Relaxed structures from a DFT study of cyclo[CCCHCHCH] adsorbed on Al/Cu-terminated η2-CuAl(001) (axes b < c < a)

They can include metastable forms and reference structures, such as a clean host or a free molecule. Learned potentials proposed many of the starting structures, and made any amorphous part.

A slab (Al60C5Cu55H3), relaxed in rev-vdW-DF2 with the first 80 atoms held:
123
Lattice="11.861 0 0 -5.7262 10.3872 0 0 0 27.5" pbc="T T F"
Al 3.222 1.439 6
Cu 5.719 1.651 6.026
Al -0.295 3.516 6
Cu 2.202 3.728 6.026
Al 8.048 5.594 6
Cu -1.315 5.806 6.026
Al 4.531 7.671 6
Cu 7.028 7.883 6.026
Al 1.013 9.749 6
Cu 3.511 9.961 6.026
Al 8.217 1.863 6.053
Al 4.699 3.94 6.053
Al 1.182 6.018 6.053
Al -2.335 8.095 6.053
Al 6.008 10.173 6.053
Cu 1.074 1.818 7.314
Cu 9.417 3.895 7.314
Cu 5.9 5.973 7.314
Cu 2.382 8.05 7.314
Cu -1.135 10.128 7.314
Cu 10.333 1.429 7.399
Cu 6.815 3.507 7.399
Cu 3.298 5.584 7.399
Cu -0.219 7.662 7.399
Cu -3.737 9.739 7.399
Al 5.745 1.694 8.638
Al 2.228 3.772 8.638
Al -1.29 5.849 8.638
Al 7.054 7.926 8.638
Al 3.536 10.004 8.638
Al 2.954 0.985 8.86
Al -0.563 3.063 8.86
Al 7.78 5.14 8.86
Al 4.263 7.217 8.86
Al 0.745 9.295 8.86
Al 0.163 0.276 9.083
Al 8.507 2.353 9.083
Al 4.989 4.431 9.083
Al 1.472 6.508 9.083
Al -2.046 8.586 9.083
Cu 7.436 0.541 10.321
Cu 3.919 2.618 10.321
Cu 0.401 4.696 10.321
Cu -3.116 6.773 10.321
Cu 5.227 8.851 10.321
Cu 4.834 0.152 10.406
Cu 1.317 2.229 10.406
Cu -2.201 4.307 10.406
Cu 6.143 6.384 10.406
Cu 2.625 8.462 10.406
Al 9.552 0.107 11.668
Cu 0.189 0.319 11.694
Al 2.686 0.531 11.72
Al 6.035 2.185 11.668
Cu 8.532 2.397 11.694
Al -0.832 2.608 11.72
Al 2.517 4.262 11.668
Cu 5.015 4.474 11.694
Al 7.512 4.686 11.72
Al -1 6.34 11.668
Cu 1.497 6.551 11.694
Al 3.995 6.763 11.72
Al -4.518 8.417 11.668
Cu -2.02 8.629 11.694
Al 0.477 8.841 11.72
Cu 7.404 0.486 12.982
Cu 3.886 2.564 12.982
Cu 0.369 4.641 12.982
Cu -3.148 6.718 12.982
Cu 5.195 8.796 12.982
Cu 4.802 0.097 13.067
Cu 1.284 2.175 13.067
Cu -2.233 4.252 13.067
Cu 6.111 6.33 13.067
Cu 2.593 8.407 13.067
Al 0.214 0.362 14.305
Al 8.557 2.44 14.305
Al 5.04 4.517 14.305
Al 1.523 6.595 14.305
Al -1.995 8.672 14.305
Al 5.788 1.768 14.511
Al 7.098 8.01 14.52
Al 3.573 10.067 14.542
Al 2.275 3.794 14.554
Al -1.289 5.877 14.586
Al 7.756 5.202 14.74
Al 4.304 7.276 14.731
Al 0.767 9.34 14.749
Al 3.016 1.013 14.754
Al -0.552 3.096 14.765
Cu 6.722 3.357 16.049
Cu 0.642 5.042 15.984
Cu 3.234 5.465 15.959
Cu -0.276 7.493 16.043
Cu 10.245 1.283 16.095
Cu -3.831 9.618 16.079
Cu 7.69 0.946 16.183
Cu 4.17 3.058 16.195
Cu -2.873 7.221 16.181
Cu 5.472 9.285 16.189
Al 0.608 1.051 17.13
Al 8.924 3.106 17.082
Al 5.38 5.125 17.119
Al -1.63 9.265 17.121
Cu 7.854 5.29 17.249
Cu 4.312 7.334 17.235
Cu 3.052 1.153 17.269
Al 5.515 1.275 17.279
Cu -0.473 3.231 17.285
Al 6.798 7.521 17.292
Cu 0.827 9.37 17.26
Al 3.253 9.516 17.278
Al 2.103 3.502 17.521
Al -1.564 5.605 17.498
Al 1.789 6.963 17.463
C 1.222 5.428 18.627
C -0.166 4.963 18.737
C 2.009 4.543 19.467
C -0.176 3.872 19.68
H 3.054 4.711 19.74
H -1.066 3.345 20.027
C 1.13 3.638 20.136
H 1.433 2.88 20.857

A slab (Al60C5Cu55H3), relaxed in rev-vdW-DF2 with the first 80 atoms held:
123
Lattice="11.861 0 0 -5.7262 10.3872 0 0 0 27.5" pbc="T T F"
Al 3.222 1.439 6
Cu 5.719 1.651 6.026
Al -0.295 3.516 6
Cu 2.202 3.728 6.026
Al 8.048 5.594 6
Cu -1.315 5.806 6.026
Al 4.531 7.671 6
Cu 7.028 7.883 6.026
Al 1.013 9.749 6
Cu 3.511 9.961 6.026
Al 8.217 1.863 6.053
Al 4.699 3.94 6.053
Al 1.182 6.018 6.053
Al -2.335 8.095 6.053
Al 6.008 10.173 6.053
Cu 1.074 1.818 7.314
Cu 9.417 3.895 7.314
Cu 5.9 5.973 7.314
Cu 2.382 8.05 7.314
Cu -1.135 10.128 7.314
Cu 10.333 1.429 7.399
Cu 6.815 3.507 7.399
Cu 3.298 5.584 7.399
Cu -0.219 7.662 7.399
Cu -3.737 9.739 7.399
Al 5.745 1.694 8.638
Al 2.228 3.772 8.638
Al -1.29 5.849 8.638
Al 7.054 7.926 8.638
Al 3.536 10.004 8.638
Al 2.954 0.985 8.86
Al -0.563 3.063 8.86
Al 7.78 5.14 8.86
Al 4.263 7.217 8.86
Al 0.745 9.295 8.86
Al 0.163 0.276 9.083
Al 8.507 2.353 9.083
Al 4.989 4.431 9.083
Al 1.472 6.508 9.083
Al -2.046 8.586 9.083
Cu 7.436 0.541 10.321
Cu 3.919 2.618 10.321
Cu 0.401 4.696 10.321
Cu -3.116 6.773 10.321
Cu 5.227 8.851 10.321
Cu 4.834 0.152 10.406
Cu 1.317 2.229 10.406
Cu -2.201 4.307 10.406
Cu 6.143 6.384 10.406
Cu 2.625 8.462 10.406
Al 9.552 0.107 11.668
Cu 0.189 0.319 11.694
Al 2.686 0.531 11.72
Al 6.035 2.185 11.668
Cu 8.532 2.397 11.694
Al -0.832 2.608 11.72
Al 2.517 4.262 11.668
Cu 5.015 4.474 11.694
Al 7.512 4.686 11.72
Al -1 6.34 11.668
Cu 1.497 6.551 11.694
Al 3.995 6.763 11.72
Al -4.518 8.417 11.668
Cu -2.02 8.629 11.694
Al 0.477 8.841 11.72
Cu 7.404 0.486 12.982
Cu 3.886 2.564 12.982
Cu 0.369 4.641 12.982
Cu -3.148 6.718 12.982
Cu 5.195 8.796 12.982
Cu 4.802 0.097 13.067
Cu 1.284 2.175 13.067
Cu -2.233 4.252 13.067
Cu 6.111 6.33 13.067
Cu 2.593 8.407 13.067
Al 0.214 0.362 14.305
Al 8.557 2.44 14.305
Al 5.04 4.517 14.305
Al 1.523 6.595 14.305
Al -1.995 8.672 14.305
Al 5.786 1.763 14.538
Al 2.276 3.851 14.518
Al -1.255 5.897 14.547
Al 3.576 10.075 14.512
Al 7.058 7.956 14.588
Al 2.986 1.052 14.729
Al -0.508 3.084 14.735
Al 4.248 7.281 14.746
Al 7.824 5.178 14.812
Al 0.763 9.339 14.757
Cu 10.258 1.276 16.039
Cu -2.9 7.159 16.04
Cu -3.787 9.623 15.974
Cu 6.741 3.359 16.09
Cu 3.237 5.44 16.073
Cu -0.354 7.53 16.092
Cu 7.675 0.951 16.17
Cu 4.183 3.05 16.185
Cu 0.665 5.131 16.172
Cu 5.487 9.294 16.174
Al 0.587 0.964 17.114
Al 8.951 3.006 17.133
Al 5.459 5.196 17.132
Al 1.884 7.205 17.11
Cu 3.038 1.099 17.231
Cu -0.482 3.218 17.238
Al 5.469 1.227 17.276
Al 1.991 3.365 17.285
Cu 4.37 7.381 17.262
Cu 0.798 9.412 17.268
Al 3.296 9.603 17.285
Cu 7.89 5.173 17.395
Al -1.468 5.502 17.396
Al 6.829 7.712 17.512
Al -1.758 9.126 17.457
C -3.005 6.287 18.723
C -3.444 7.66 18.684
C -1.796 6.25 19.534
C -2.499 8.442 19.455
H -2.672 9.452 19.84
H -1.296 5.349 19.905
C -1.512 7.556 19.977
H -0.702 7.841 20.648

A slab (Al60C5Cu55H3), relaxed in rev-vdW-DF2 with the first 80 atoms held:
123
Lattice="11.861 0 0 -5.7262 10.3872 0 0 0 27.5" pbc="T T F"
Al 3.222 1.439 6
Cu 5.719 1.651 6.026
Al -0.295 3.516 6
Cu 2.202 3.728 6.026
Al 8.048 5.594 6
Cu -1.315 5.806 6.026
Al 4.531 7.671 6
Cu 7.028 7.883 6.026
Al 1.013 9.749 6
Cu 3.511 9.961 6.026
Al 8.217 1.863 6.053
Al 4.699 3.94 6.053
Al 1.182 6.018 6.053
Al -2.335 8.095 6.053
Al 6.008 10.173 6.053
Cu 1.074 1.818 7.314
Cu 9.417 3.895 7.314
Cu 5.9 5.973 7.314
Cu 2.382 8.05 7.314
Cu -1.135 10.128 7.314
Cu 10.333 1.429 7.399
Cu 6.815 3.507 7.399
Cu 3.298 5.584 7.399
Cu -0.219 7.662 7.399
Cu -3.737 9.739 7.399
Al 5.745 1.694 8.638
Al 2.228 3.772 8.638
Al -1.29 5.849 8.638
Al 7.054 7.926 8.638
Al 3.536 10.004 8.638
Al 2.954 0.985 8.86
Al -0.563 3.063 8.86
Al 7.78 5.14 8.86
Al 4.263 7.217 8.86
Al 0.745 9.295 8.86
Al 0.163 0.276 9.083
Al 8.507 2.353 9.083
Al 4.989 4.431 9.083
Al 1.472 6.508 9.083
Al -2.046 8.586 9.083
Cu 7.436 0.541 10.321
Cu 3.919 2.618 10.321
Cu 0.401 4.696 10.321
Cu -3.116 6.773 10.321
Cu 5.227 8.851 10.321
Cu 4.834 0.152 10.406
Cu 1.317 2.229 10.406
Cu -2.201 4.307 10.406
Cu 6.143 6.384 10.406
Cu 2.625 8.462 10.406
Al 9.552 0.107 11.668
Cu 0.189 0.319 11.694
Al 2.686 0.531 11.72
Al 6.035 2.185 11.668
Cu 8.532 2.397 11.694
Al -0.832 2.608 11.72
Al 2.517 4.262 11.668
Cu 5.015 4.474 11.694
Al 7.512 4.686 11.72
Al -1 6.34 11.668
Cu 1.497 6.551 11.694
Al 3.995 6.763 11.72
Al -4.518 8.417 11.668
Cu -2.02 8.629 11.694
Al 0.477 8.841 11.72
Cu 7.404 0.486 12.982
Cu 3.886 2.564 12.982
Cu 0.369 4.641 12.982
Cu -3.148 6.718 12.982
Cu 5.195 8.796 12.982
Cu 4.802 0.097 13.067
Cu 1.284 2.175 13.067
Cu -2.233 4.252 13.067
Cu 6.111 6.33 13.067
Cu 2.593 8.407 13.067
Al 0.214 0.362 14.305
Al 8.557 2.44 14.305
Al 5.04 4.517 14.305
Al 1.523 6.595 14.305
Al -1.995 8.672 14.305
Al 5.782 1.78 14.537
Al 7.111 8 14.537
Al 3.574 10.067 14.522
Al -0.578 3.038 14.64
Al 2.3 3.752 14.588
Al -1.342 5.903 14.588
Al 4.297 7.28 14.742
Al 0.783 9.355 14.742
Al 3.024 1.006 14.768
Al 7.765 5.211 14.768
Cu 0.591 5.017 15.816
Cu 3.203 5.484 15.972
Cu -0.261 7.53 15.971
Cu 10.234 1.261 16.054
Cu 6.75 3.372 16.088
Cu -3.824 9.616 16.088
Cu 7.684 0.961 16.188
Cu 5.475 9.271 16.188
Cu 4.149 3.121 16.288
Cu -2.787 7.217 16.289
Al 0.593 1.047 17.123
Al 8.974 3.102 17.123
Cu -0.48 3.203 17.076
Al 5.416 5.152 17.116
Al -1.62 9.308 17.116
Cu 3.011 1.226 17.28
Al 5.507 1.302 17.304
Cu 7.964 5.307 17.28
Cu 4.293 7.333 17.253
Al 6.826 7.529 17.304
Cu 0.832 9.378 17.253
Al 3.252 9.523 17.258
Al 1.685 6.87 17.532
Al 1.951 3.695 17.592
Al -1.223 5.57 17.592
C 1.551 5.167 18.911
C 0.262 5.93 18.91
C 2.319 5.696 19.995
C 0.356 6.859 19.994
H -0.405 7.598 20.25
H 3.333 5.385 20.251
C 1.588 6.702 20.654
H 1.938 7.293 21.501
